DFT results

- α-Al₂O₃ in R3̄c, nearest-neighbor Zn(Al)–Hᵢ pair, net spin 0 μB at charge 0 and 1 μB at charge -1, in a metastable form at charge -1: HISS + one-dimensional multiphonon theory with HSE06 coupling (remark: one charge is never the lowest (negative U); one vibration describes it poorly; from an extrapolated curve; such values missed their lab check badly, and real capture can be far faster) direct multiphonon capture cross-section at 300 K (electron capture at charge 0) 1.7e-22 cm²
- β-Si₃N₄, nearest-neighbor Si(N)–Hᵢ pair, on the N site with 3 Si neighbours at a mean 1.73 Å, net spin 0 μB at charge +2 and 1 μB at charge +1, in a metastable form at charge +1: DD-r2SCAN + one-dimensional multiphonon theory with HSE06 coupling (remark: one charge is never the lowest (negative U); the pair isn't bound at some charges; other routes probably dominate; depends on where the coupling is taken; such values missed their lab check badly, and real capture can be far faster) direct multiphonon capture cross-section at 300 K (electron capture at charge +2) 2.4e-24 cm²
- monoclinic HfO2 in P21/c, N on O's site next to N on O's site, on the O site with 3 Hf neighbours at a mean 2.08 Å and the O site with 3 Hf neighbours at a mean 2.08 Å, net spin 1 μB at charge +3 and 2 μB at charge +2, in a metastable form at charge +3: r2SCAN + one-dimensional multiphonon theory with HSE06 coupling (remark: it has rearranged away from the named sites; the spin is unsure; the host also self-traps holes; from an extrapolated curve; the repulsion is overstated; such values missed their lab check badly, and real capture can be far faster) direct multiphonon capture cross-section at 300 K (hole capture at charge +2) 1e-19 cm²
- 4H-SiC, nearest-neighbor B(C)–Mg(Si) pair, on the hexagonal site of Si and the quasi-cubic site of C, net spin 2 μB at charge +1 and 1 μB at charge 0, in a metastable form at charge +1: HISS + one-dimensional multiphonon theory with HSE06 coupling (remark: one charge is never the lowest (negative U); from an extrapolated curve; such values missed their lab check badly, and real capture can be far faster) direct multiphonon capture cross-section at 300 K (hole capture at charge 0) 6.3e-15 cm²
- quartz-type GeO₂, P(Ge), net spin 1 μB at charge 0 and 0 μB at charge -1: DD-r2SCAN + one-dimensional multiphonon theory with HSE06 coupling (remark: one charge is never the lowest (negative U); such values missed their lab check badly, and real capture can be far faster) direct multiphonon capture cross-section at 300 K (electron capture at charge 0) 6.4e-15 cm²
- zinc-blende ZnTe, Sb(Zn), net spin 0 μB at charge +1 and 1 μB at charge 0: r2SCAN + one-dimensional multiphonon theory with HSE06 coupling (remark: one vibration describes it poorly; such values missed their lab check badly, and real capture can be far faster) direct multiphonon capture cross-section at 300 K (electron capture at charge +1) 3.6e-13 cm²
- ZnGaInO₄ in P2/m, nearest-neighbor W(In)–V(Ga) pair, with its cations ordered, on the In site with 6 O neighbours at a mean 2.19 Å, net spin 2 μB at charge +2 and 1 μB at charge +1: HISS + one-dimensional multiphonon theory with HSE06 coupling (remark: from an extrapolated curve; other routes probably dominate; such values missed their lab check badly, and real capture can be far faster) direct multiphonon capture cross-section at 300 K (electron capture at charge +2) 5.1e-19 cm²
- rutile SnO₂ in P4₂/mnm, Ga(Sn), net spin 1 μB at charge 0 and 0 μB at charge -1: HISS + one-dimensional multiphonon theory with HSE06 coupling (remark: near or past the s-wave limit, so it only shows fast capture; such values missed their lab check badly, and real capture can be far faster) direct multiphonon capture cross-section at 300 K (hole capture at charge -1) 2.5e-12 cm²
- zinc-blende GaAs in F-43m, Ga on As's site, net spin 1 μB at charge -1 and 0 μB at charge -2: r2SCAN + one-dimensional multiphonon theory with HSE06 coupling (remark: such values missed their lab check badly, and real capture can be far faster) direct multiphonon capture cross-section at 300 K (electron capture at charge -1) 2.6e-18 cm²
- sinoite (Si₂N₂O), Bi(Si), net spin 0 μB at charge +1 and 1 μB at charge 0: HISS + one-dimensional multiphonon theory with HSE06 coupling (remark: such values missed their lab check badly, and real capture can be far faster) direct multiphonon capture cross-section at 300 K (hole capture at charge 0) 2.2e-18 cm²
- wurtzite GaN in P63mc, S on N's site next to a vacancy of N, net spin 1 μB at charge +1 and 0 μB at charge 0: r2SCAN + one-dimensional multiphonon theory with HSE06 coupling (remark: such values missed their lab check badly, and real capture can be far faster) direct multiphonon capture cross-section at 300 K (electron capture at charge +1) 6.3e-15 cm²
- HfZrO4 in Pc, vacancy of O next to a vacancy of O, on the O site with 2 Hf + 1 Zr neighbours at a mean 2.11 Å and the O site with 2 Hf + 2 Zr neighbours at a mean 2.19 Å, net spin 1 μB at charge -1 and 0 μB at charge -2, in a metastable form at charge -1: r2SCAN + one-dimensional multiphonon theory with HSE06 coupling (remark: one charge is never the lowest (negative U); such values missed their lab check badly, and real capture can be far faster) direct multiphonon capture cross-section at 300 K (electron capture at charge -1) 5e-16 cm²
- monoclinic Ga₂O₃, nearest-neighbor Zr(Ga)–V(O) pair, on the Ga site with 6 O neighbours at a mean 2.00 Å and the O site with 3 Ga neighbours at a mean 1.87 Å, net spin 1 μB at charge +2 and 0 μB at charge +1, in a metastable form at charge +2: HISS + one-dimensional multiphonon theory with HSE06 coupling (remark: one charge is never the lowest (negative U); the pair isn't bound at some charges; the host also self-traps holes; the repulsion is overstated; such values missed their lab check badly, and real capture can be far faster) direct multiphonon capture cross-section at 300 K (hole capture at charge +1) 1.5e-21 cm²
- bixbyite In2O3 in Ia-3, N on O's site next to interstitial H, net spin 1 μB at charge +1 and 0 μB at charge 0, in a metastable form at charge +1: DD-r2SCAN + one-dimensional multiphonon theory with HSE06 coupling (remark: one charge is never the lowest (negative U); other routes probably dominate; depends on where the coupling is taken; such values missed their lab check badly, and real capture can be far faster) direct multiphonon capture cross-section at 300 K (electron capture at charge +1) 3.1e-18 cm²
- cubic boron arsenide, Cu replacing B, M_tot = 1 μ_B at q = -1, M_tot = 0 μ_B at q = -2: r2SCAN + one-dimensional multiphonon theory with HSE06 coupling (remark: other routes probably dominate; such values missed their lab check badly, and real capture can be far faster) direct multiphonon capture cross-section at 300 K (electron capture at charge -1) 2.3e-24 cm²
- diamond cubic Si in Fd-3m, Al on Si's site next to N on Si's site, net spin 0 μB at charge 0 and 1 μB at charge -1: r2SCAN + one-dimensional multiphonon theory with HSE06 coupling (remark: such values missed their lab check badly, and real capture can be far faster) direct multiphonon capture cross-section at 300 K (electron capture at charge 0) 5.9e-17 cm²
- low quartz (SiO₂), nearest-neighbor C(Si)–F(O) pair, net spin 1 μB at charge 0 and 0 μB at charge -1, in a metastable form at charge -1: HSE06 + one-dimensional multiphonon theory (remark: it has rearranged away from the named sites; such values missed their lab check badly, and real capture can be far faster) direct multiphonon capture cross-section at 300 K (electron capture at charge 0) 1.5e-14 cm², direct multiphonon capture cross-section at 150 K (electron capture at charge 0) 1.8e-14 cm², direct multiphonon capture cross-section at 450 K (electron capture at charge 0) 1.4e-14 cm², direct multiphonon capture coefficient at 300 K (electron capture at charge 0) 2.4e-07 cm³/s, activation energy of the capture cross-section near 300 K (electron capture at charge 0) -0.01 eV
- tetragonal TiSrO₃ in I4/mcm, Cu(Ti), net spin 0 μB at charge +1 and 1 μB at charge 0: HSE06 + one-dimensional multiphonon theory (remark: a lower electronic state was found; depends on the cell's size; may include a distortion of the host itself; such values missed their lab check badly, and real capture can be far faster) direct multiphonon capture cross-section at 300 K (hole capture at charge 0) 1.1e-16 cm², direct multiphonon capture cross-section at 150 K (hole capture at charge 0) 8.1e-17 cm², direct multiphonon capture cross-section at 450 K (hole capture at charge 0) 1.3e-16 cm², direct multiphonon capture coefficient at 300 K (hole capture at charge 0) 7e-10 cm³/s, activation energy of the capture cross-section near 300 K (hole capture at charge 0) 0.01 eV
- wurtzite AlN in P63mc, Pt on Al's site, net spin 2 μB at charge +1 and 3 μB at charge 0: HISS + one-dimensional multiphonon theory with HSE06 coupling (remark: from an extrapolated curve; depends on where the coupling is taken; such values missed their lab check badly, and real capture can be far faster) direct multiphonon capture cross-section at 300 K (hole capture at charge 0) 6.7e-18 cm²
- monoclinic ZrO2 in P21/c, As on O's site, on the O site with 3 Zr neighbours at a mean 2.09 Å, net spin 0 μB at charge +1 and 1 μB at charge 0, in a metastable form at charge +1: r2SCAN + one-dimensional multiphonon theory with HSE06 coupling (remark: it has rearranged away from the named sites; a lower electronic state was found; one charge is never the lowest (negative U); the carrier changes its orbital on the way; from an extrapolated curve; near or past the s-wave limit, so it only shows fast capture; such values missed their lab check badly, and real capture can be far faster) direct multiphonon capture cross-section at 300 K (electron capture at charge +1) 1.5e-13 cm²
- zircon-type ZrSiO₄, V(Si), net spin 2 μB at charge 0 and 1 μB at charge -1: HISS + one-dimensional multiphonon theory with HSE06 coupling (remark: the same atoms are lower as another defect; from an extrapolated curve; other routes probably dominate; such values missed their lab check badly, and real capture can be far faster) direct multiphonon capture cross-section at 300 K (hole capture at charge -1) 3e-17 cm²
- rutile TiO2 in P42/mnm, Tc on Ti's site, net spin 0 μB at charge +3 and 1 μB at charge +2: HISS + one-dimensional multiphonon theory with HSE06 coupling (remark: depends on the cell's size; the host also self-traps holes; other routes probably dominate; such values missed their lab check badly, and real capture can be far faster) direct multiphonon capture cross-section at 300 K (hole capture at charge +2) 8.1e-20 cm²
- zinc-blende InP, In(P), net spin 3 μB at charge +1 and 2 μB at charge 0: DD-r2SCAN + one-dimensional multiphonon theory with HSE06 coupling (remark: such values missed their lab check badly, and real capture can be far faster) direct multiphonon capture cross-section at 300 K (hole capture at charge 0) 9.4e-18 cm²
- zinc-blende Si₀.₅Ge₀.₅, nearest-neighbor P(Ge)–V(Ge) pair, an ordered alloy, net spin 1 μB at charge 0 and 0 μB at charge -1: DD-r2SCAN + one-dimensional multiphonon theory with HSE06 coupling (remark: the same atoms are lower as another defect; it has rearranged away from the named sites; a lower electronic state was found; one vibration describes it poorly; from an extrapolated curve; other routes probably dominate; such values missed their lab check badly, and real capture can be far faster) direct multiphonon capture cross-section at 300 K (hole capture at charge -1) 1.4e-16 cm²
- cubic Y2O3 in Ia-3, Cu on Y's site, on the Y site with 6 O neighbours at a mean 2.28 Å, net spin 2 μB at charge +2 and 1 μB at charge +1: DD-r2SCAN + one-dimensional multiphonon theory with HSE06 coupling (remark: the same atoms are lower as another defect; the host also self-traps holes; such values missed their lab check badly, and real capture can be far faster) direct multiphonon capture cross-section at 300 K (hole capture at charge +1) 5.3e-19 cm²
- wurtzite ZnO in P6₃mc, P(O), net spin 1 μB at charge +2 and 0 μB at charge +1: r2SCAN + one-dimensional multiphonon theory with HSE06 coupling (remark: one charge is never the lowest (negative U); the spin is unsure; depends on where the coupling is taken; such values missed their lab check badly, and real capture can be far faster) direct multiphonon capture cross-section at 300 K (hole capture at charge +1) 1.5e-19 cm²
- diamond-cubic Ge, nearest-neighbor S(Ge)–V(Ge) pair, net spin 1 μB at charge -1 and 0 μB at charge -2: HISS + one-dimensional multiphonon theory with HSE06 coupling (remark: other routes probably dominate; such values missed their lab check badly, and real capture can be far faster) direct multiphonon capture cross-section at 300 K (electron capture at charge -1) 6e-17 cm²